First-principles data

formula	symmetry	method	C33 [GPa]	C44 [GPa]	ν (Hill average)	v_L (polycrystal) [km s⁻¹]	transverse elastic wave velocity in the polycrystal [km s⁻¹]	θ_D from elastic constants [K]	lab value
hexagonal cadmium sulfide	-	PBEsol	95.47	15.03	0.371	4.186	1.893	217.9	C33 = 91.83 GPa (hexagonal, single crystal, 298 K), C44 = 15 GPa (wurtzite, 300 K), Poisson's ratio = 0.38, longitudinal speed of sound = 4.47 km/s, transverse speed of sound = 1800 m/s, or 1.8 km/s (hexagonal, class 6mm, piezoelectrically stiffened shear mode v4D), Debye temperature = 219 K (wurtzite, 0 K)
LiKTe	P4/nmm	PBEsol	31.63	10.88	0.251	3.399	1.961	210.7	-